Calculated properties

Q: What does r2SCAN+rVV10 give for ZnGaAlTe4 (I-4)?
A: The Zn root mean square displacement (1D RMSD) at 298 K is 0.123 Å, the Ga root mean square displacement (1D RMSD) at 298 K is 0.110 Å, the Al root mean square displacement (1D RMSD) at 298 K is 0.112 Å and the Te root mean square displacement (1D RMSD) at 298 K is 0.108 Å.

Q: What does r2SCAN give for YP3O9 (Cc) (remark: without LO-TO splitting)?
A: The highest phonon wavenumber at q = 0 (without LO–TO splitting) is 1324 cm⁻¹.